compound; space group; case; method; remark; result
reaction MoCp2Cl2* + B* → MoCp2Cl* + BCl* on Mo(110) precovered with 24.0 B per nm²; -; surface cell area 1.75 nm²; harmonic transition-state theory on r2SCAN+rVV10//rev-vdW-DF2; "the same calculation in rev-vdW-DF2 missed its lab check on clean surfaces' barriers; the search may have missed a lower arrangement of the layer; the path may rise further; only an estimate, as no saddle converged; may be too fast, as any rise to the separated fragments isn't counted"; "base-10 logarithm of the per-site forward rate constant in s⁻¹ at 200 °C and unit coverages 0.6; base-10 logarithm of the per-site forward rate constant in s⁻¹ at 300 °C and unit coverages 2.7; base-10 logarithm of the per-site forward rate constant in s⁻¹ at 400 °C and unit coverages 4.3"
rutile GeO2 (P42/mnm) containing 1.5×10²¹ cm⁻³ substitutional H on O sites (2.08% site fraction); -; neutral dopants arranged periodically, fixed undoped r2SCAN cell, without spin-orbit interaction; HSE06 on r2SCAN geometries; not checked against measurements; calculated host E_g without dopants 3.720 eV
amorphous ternary oxide containing indium and zinc in a mole ratio of 1 to 3; -; "In atom (bonded to 6 O; 3.79 Å from the defect) at interstitial H (charge -1; as a hydroxyl; nearest metals In at 2.6 Å, Zn at 2.7 Å, In at 2.7 Å, Zn at 2.9 Å and Zn at 2.9 Å)"; r²SCAN; "such values missed their lab check, which had only other elements; a learned potential made the glass; it may ionize in a larger cell; metals trap two of the electrons, and in HSE06 such forms are almost never as stable as charge +1; includes a lasting rearrangement of the glass"; "¹¹⁵In nuclear quadrupole coupling constant (C_Q) 235 MHz; asymmetry parameter of the nuclear quadrupole interaction 0.58"
wurtzite AlN; P63mc; Au on Al's site, charge +2, spin 1, about C3v symmetry, nucleus: N with 4 Al at 1.91 to 2.13 Å, 3.03 Å from the atom with the most spin; r2SCAN on HSE06 geometries; -; "¹⁴N NQCC 2.40 MHz; net spin within the atom's Voronoi cell 0.019 electrons"
amorphous ternary oxide containing indium and zinc in a mole ratio of 1 to 2; -; "In atom (bonded to 6 O; 2.57 Å from the defect) at interstitial H (charge +1; as a hydroxyl; nearest metals Zn at 2.2 Å, Zn at 2.5 Å, In at 2.6 Å, In at 2.6 Å and In at 2.8 Å)"; r²SCAN; "such values missed their lab check, which had only other elements; a learned potential made the glass"; "¹¹⁵In nuclear quadrupole coupling constant (C_Q) -102 MHz; asymmetry parameter of the nuclear quadrupole interaction 0.33"
amorphous ternary oxide containing gallium and zinc in a mole ratio of 1 to 5; -; "O atom (bonded to 4 Zn; 2.94 Å from the defect) at an O vacancy holding one H (charge +1; as H on metal; the missing O was bonded to 1 Ga and 3 Zn; nearest metals Zn at 1.7 Å, Zn at 2.1 Å, Zn at 2.2 Å, Ga at 3.0 Å and Zn at 3.4 Å)"; r²SCAN; "not checked against measurements; a learned potential made the glass; without the cell's charged background, about 0.2 eV higher per unit of positive charge; with the core hole its sign may differ"; "O 1s BE shift (initial state only) vs. mean O BE of the defect-free film -0.33 eV; O 1s BE shift (initial state only, same atom, defective minus pristine) 0.11 eV"
amorphous ternary oxide containing indium and gallium in a mole ratio of 1 to 2; -; "O atom (neighbours Ga at 1.80 Å (which has 4 O), Ga at 1.83 Å (4 O), In at 2.22 Å (4 O); 3.0 Å from the defect) at an O vacancy (charge 0; the missing O was bonded to 1 In and 3 Ga; nearest metals In at 1.8 Å, Ga at 1.9 Å, Ga at 2.3 Å, Ga at 2.3 Å and Ga at 3.2 Å)"; LAK with a full core hole on r2SCAN geometries; "such values missed their lab check; a learned potential made the glass"; "O K-edge XANES onset shift (same atom, with defect minus without) -0.63 eV; O K-edge XAS spectral centroid relative to that of the same atom in the absence of the defect 0.23 eV"
monoclinic HfO2; P21/c; Nb on Hf's site next to Zr on Hf's site, charge +1; r²SCAN; -; "Bader charge on a single O atom at 3.0 Å from the defect centre, the higher of 2 distinct values there -1.23 e; O Bader charge (one atom, 3.1 Å from the defect center) -1.35 e; Hf Bader charge (one atom, 3.2 Å from the defect center) 2.65 e; O Bader charge (one atom, 3.2 Å from the defect center) -1.25 e; O Bader charge (one atom, 3.7 Å from the defect center) -1.35 e; O Bader charge (one atom, 3.9 Å from the defect center) -1.33 e"
cleavage of Si3H8* into SiH3SiH2SiH2* + H* on a tetragonal MoSi2(112) slab terminated by Si and pre-covered by 1.8 C6H6 per nm²; -; surface cell area 1.65 nm²; optB88-vdW//rev-vdW-DF2; the same calculation in rev-vdW-DF2 missed its lab check on clean surfaces' barriers; forward activation barrier from the adsorbed reactant 0.84 eV
a single Rh adatom at an A step (with a square microfacet), with Bi in every second site of its edge, of Rh(111); -; -; transition-state theory on r2SCAN+rVV10 with PBEsol's prefactor; "this method missed its lab check on barriers; the adatom is metastable, as it's lower once it enters or rearranges the surface; the slab's magnetism may be an artefact; the added element's arrangement is assumed; the prefactor is assumed, and may be tenfold off; only a scale, as the barrier is under 3 kT"; "intralayer hop rate per path on the terrace, 250 °C 2.7e+11 s⁻¹; intralayer hop rate per path on the terrace, 400 °C 4.9e+11 s⁻¹"
antipolar Pbca phase of HfO2 with Sc substituted on 6.25% of the cation sites and 1.56% of the O sites vacant for charge compensation; -; in-plane lattice fixed to the polar phase's (111) plane at -2% biaxial strain, most stable orientation of this phase, one Hf30Sc2O63 special quasirandom structure; r2SCAN+rVV10; not checked against measurements; ΔE vs. polar Pca21 film -24.9 meV per formula unit
amorphous InGaZnO_x (In/Ga/Zn molar ratio 2/1/2); -; "O atom (bonded to 2 Ga and 2 Zn; to 2 Ga and 1 Zn without the defect; 3.16 Å from the defect) at an O vacancy holding one H (charge -1; as H on metal; the missing O was bonded to 2 In and 2 Zn; nearest metals In at 2.0 Å, Zn at 2.0 Å, In at 2.1 Å, Zn at 2.3 Å and Ga at 3.4 Å)"; r²SCAN; "not checked against measurements; a learned potential made the glass; it may ionize in a larger cell; metals trap two of the electrons, and in HSE06 such forms are almost never as stable as charge +1; without the cell's charged background, about 0.2 eV higher per unit of positive charge; with the core hole its sign may differ"; "O 1s BE shift (initial state only) vs. mean O BE of the defect-free film 0.02 eV; O 1s BE shift (initial state only, same atom, defective minus pristine) 0.10 eV"
amorphous InGaZnO_x (In/Ga/Zn molar ratio 3/1/1); -; "In atom (neighbours O at 2.06, 2.13, 2.13, 2.14 and 2.23 Å; nearest metal In at 3.14 Å; 2.22 Å from the defect) at an O vacancy (charge +2; the missing O was bonded to 2 In and 1 Ga; nearest metals Ga at 2.1 Å, In at 2.2 Å, In at 2.3 Å, In at 3.1 Å and Zn at 3.4 Å)"; LAK ΔSCF on r2SCAN geometries; "not checked against measurements; a learned potential made the glass; without the cell's charged background, about 0.2 eV higher per unit of positive charge"; In 3d BE shift vs. mean In BE of the defect-free film 0.21 eV
surface reaction SiH2I2(ads) → SiH2I(ads) + I(ads) on CoSi(100) (Co/Si termination, Co precoverage 20.5 nm⁻²); -; surface cell area 1.17 nm²; RPBE//rev-vdW-DF2; "it binds differently on the clean surface; further bonds break past the saddle"; TS energy shift, covered minus clean surface, gas-referenced 1.18 eV
4H-SiC; P63mc; Cl–Si defect pair (Cl(C)–Si(C)), 4H polytype, charge +2, spin 1/2, on the hexagonal site of C and the quasi-cubic site of C, about Cs symmetry, nucleus: C with 4 Si at 1.84 to 1.88 Å, 1.84 Å from the atom with the most spin, mean of 2 alike; HSE06; -; "¹³C isotropic hyperfine parameter a_iso 23.2 MHz; b(¹³C) (where A∥ = a + 2b) 1.95 MHz; net spin within the atom's Voronoi cell 0.026 electrons; s contribution to the site's PAW-sphere spin magnetisation 0.003 electrons; spin-up minus spin-down p occupation in the atom's PAW sphere 0.004 electrons"
bare GaN(10-10); -; C atom (bonded to H and 2 O, and to N of the surface) of intact adsorbed HCOOH, coverage 1.01 per nm²; r2SCAN ΔSCF on r2SCAN+rVV10 geometries; "not checked against measurements; at best metastable, as a reacted form is lower"; "ΔBE(C 1s) vs. C bonded to H and 2 O in HCOOH(g) -3.13 eV; ΔE_IS(C 1s) relative to C bonded to H and 2 O in gaseous HCOOH -0.49 eV; core-hole screening (final-state) term of the C 1s shift relative to C bonded to H and 2 O in gaseous HCOOH -2.64 eV"